formula & symmetry & system & theory & remark & highest zone-center phonon [cm-1] \\
\hline
K2NiF4-type Ba₂ZrO₄ & - & biaxially strained by -1.5% in the (001) plane & HSE & without LO-TO splitting & 560 \\
CuNbF₆ & Fm3̄m, no. 225 & - & GGA-PBEsol & without LO-TO splitting & 632 \\
MgHg₆Se₅Te₂ & R3m, no. 160 & - & GGA-PBEsol & without LO-TO splitting & 299 \\
CuAl2-type Ta2Ni & I4/mcm & - & EAM (force field) & without LO-TO splitting & 301 \\
Pd7Ga & Fm-3m & - & GFN1-xTB (tight binding) & without LO-TO splitting & 212 \\
CrZnAl₂ & I4̄m2, no. 119 & - & optPBE-vdW & without LO-TO splitting & 331 \\
Cd₄MgZnSe₅Te & Cm, no. 8 & biaxially strained by -2% in the (001) plane & PET-OMat-S (machine-learned potential) & without LO-TO splitting & 292 \\
CsYSSe & R3m & - & r²SCAN & without LO-TO splitting & 253 \\
RbCu₃Se₂ & P3̄m1, no. 164 & - & GGA-PBEsol & without LO-TO splitting & 343 \\
ScMo₅ & C2/m, no. 12 & pressure: 12 GPa & r²SCAN & without LO-TO splitting & 317 \\
RbZnAs & P6̄m2, no. 187 & - & MACE-MPA-0 (machine-learned potential) & without LO-TO splitting & 201 \\
CaZnSe2 & R-3m & - & WC & without LO-TO splitting & 220 \\